DFT results

| crystal | symmetry | theory | result |
|---|---|---|---|
| Na<sub>2</sub>HgGeS<sub>4</sub> | I-42m | DFT-r2SCAN | m*<sub>DOS</sub>,e 0.25 mₑ; valence-band DOS effective mass 3.67 mₑ; smallest splitting between the lowest and next conduction bands near the conduction band minimum 1.89 eV; minimum directional electron effective mass 0.22 mₑ; largest principal value of the conduction-band effective mass tensor 0.34 mₑ; energy separation between the CBM and the opposite-spin conduction band edge 0.00 eV |
| 1T-HfSe<sub>2</sub> | P-3m1 | r2SCAN+rVV10, without spin-orbit coupling, at 300 K | m*<sub>DOS</sub>,e 1.77 mₑ; valence-band DOS effective mass 1.95 mₑ |
| Zr<sub>3</sub>GeO<sub>8</sub> | I-42m | a calculation of effective masses (r2SCAN on HSE06's structure, without spin-orbit coupling) | m*<sub>DOS</sub>,e 2.72 mₑ; valence-band DOS effective mass 4.14 mₑ; average hole effective mass 2.62 mₑ; smallest splitting between the lowest and next conduction bands near the conduction band minimum 0.00 eV; minimum directional electron effective mass 1.13 mₑ; largest principal value of the conduction-band effective mass tensor 3.85 mₑ |
| CsSbO(OH)<sub>4</sub> | P-1 | DFT-r2SCAN | m*<sub>DOS</sub>,e 0.50 mₑ; valence-band DOS effective mass 15.91 mₑ; smallest splitting between the lowest and next conduction bands near the conduction band minimum 2.11 eV; minimum directional electron effective mass 0.45 mₑ; largest principal value of the conduction-band effective mass tensor 0.57 mₑ; energy separation between the CBM and the opposite-spin conduction band edge 0.00 eV |
| NaBi<sub>4</sub>Mg<sub>2</sub>O<sub>4</sub>F<sub>9</sub> | C2/c | a calculation of effective masses (r2SCAN on HSE06's structure, without spin-orbit coupling) | m*<sub>DOS</sub>,e 0.86 mₑ; valence-band DOS effective mass 5.93 mₑ; average hole effective mass 8.46 mₑ; smallest splitting between the lowest and next conduction bands near the conduction band minimum 0.25 eV; minimum directional electron effective mass 0.45 mₑ; largest principal value of the conduction-band effective mass tensor 21.34 mₑ |
| Zn5BeSe4Br4 | Cmm2 | a calculation of effective masses (r2SCAN on HSE06's structure, without spin-orbit coupling) | m*<sub>DOS</sub>,e 0.29 mₑ; valence-band DOS effective mass 3.02 mₑ; average hole effective mass 0.97 mₑ; smallest splitting between the lowest and next conduction bands near the conduction band minimum 1.08 eV; minimum directional electron effective mass 0.24 mₑ; largest principal value of the conduction-band effective mass tensor 0.43 mₑ |
| open-framework Si (Si24) | - | r2SCAN, without spin-orbit coupling, at 300 K | m*<sub>DOS</sub>,e 0.87 mₑ; valence-band DOS effective mass 0.79 mₑ |
| radium lead titanium oxide (Ra<sub>2</sub>PbTiO<sub>6</sub>) | P6<sub>3</sub>/mmc | DFT-r2SCAN | m*<sub>DOS</sub>,e 0.29 mₑ; valence-band DOS effective mass 6.65 mₑ; smallest splitting between the lowest and next conduction bands near the conduction band minimum 0.23 eV; minimum directional electron effective mass 0.28 mₑ; largest principal value of the conduction-band effective mass tensor 0.37 mₑ; energy separation between the CBM and the opposite-spin conduction band edge 0.00 eV |